PBE+D3(BJ) predicts that a neutral F interstitial defect (F_{i}) in α-LiIO3 (calculated in a cell of 30 atoms) (remark: doubtful) has a total magnetic moment per cell of 0.000 μB and a maximum spin magnetic moment on a single atom of 0.000 μB. LAK gives a neutral missing Ag atom (V_{Ag}) in chalcopyrite AgGaS2 (calculated in a cell of 32 atoms) (remark: doubtful) a total magnetic moment per cell of 0.914 μB. DFT (PBE) gives Ge substituting for Al in a sheet of AlCl3 (25% Ge) a total magnetic moment per cell of 1 μB and a maximum spin magnetic moment on a single atom of 0.238 μB. DFT (PBEsol) gives a neutral H interstitial defect (H_{i}) in B1 MgO (calculated in a cell of 54 atoms) a total magnetic moment per cell of 1 μB and a maximum spin magnetic moment on a single atom of 0.272 μB. DFT (PBEsol) predicts that a Co substitutional on Cr (Co_{Cr}) in CuCrS2 (#160) (doped with 25% cobalt and biaxially strained by +3% in the (0001) plane) (remark: doubtful: the moment doesn't fit the electron count, so bands are partly filled on this k-mesh) has a total magnetic moment per cell of 8.533 μB and a maximum spin magnetic moment on a single atom of 2.769 μB. PBE+D3(BJ) gives a neutral missing Mo atom (V_{Mo}) in MoWS4 (#187) (calculated in a cell of 24 atoms) (remark: doubtful: the moment doesn't fit the electron count, so bands are partly filled on this k-mesh) a total magnetic moment per cell of 1.812 μB and a maximum spin magnetic moment on a single atom of 0.191 μB. rev-vdW-DF2 predicts that an I substitutional on Te (I_{Te}) (site 3 of 7) in Mo4SeTe7 (#156) (sublattice concentration 1/21) (remark: doubtful: the moment doesn't fit the electron count, so bands are partly filled on this k-mesh) has a total magnetic moment per cell of 0.603 μB and a maximum spin magnetic moment on a single atom of 0.116 μB. DFT (PBEsol) predicts that a Cl substitutional on S (Cl_{S}) in pyrite-type CdS2 (6.25% Cl doping) (remark: doubtful) has a total magnetic moment per cell of 0.408 μB and a maximum spin magnetic moment on a single atom of 0.198 μB. DFT (PBE) gives a Sb substitutional on Si (Sb_{Si}) in Ge3Si3N8 (#174) (sublattice concentration 1/6) (remark: doubtful) a total magnetic moment per cell of 0.500 μB and a maximum spin magnetic moment on a single atom of 0.105 μB. TPSS predicts that a neutral Cu interstitial defect (Cu_{i}) in Li2ZrF6 (#162) (calculated in a cell of 27 atoms) has a total magnetic moment per cell of 1 μB and a maximum spin magnetic moment on a single atom of 0.178 μB. DFT (LDA) gives an Au substitutional on Cd (Au_{Cd}) in CdCr2Se4 (#141) (sublattice concentration 1/4) a total magnetic moment per cell of 23.08 μB and a maximum spin magnetic moment on a single atom of 3.146 μB. DFT (PBE) predicts that Si substituting for Al (site 1 of 3) in InAl3N4 (P3m1) (8.33% Si) (remark: doubtful) has a total magnetic moment per cell of 0.122 μB and a maximum spin magnetic moment on a single atom of 0.008 μB.